According to r2SCAN+rVV10, Rh₆Pt₃Se₁₆ in P1̄ has a density of 8.30 g/cm³, an energy above competing phases of 49 meV/atom, a cohesive energy of 4.31 eV/atom and a states at Fermi level of 0.43 per eV per atom.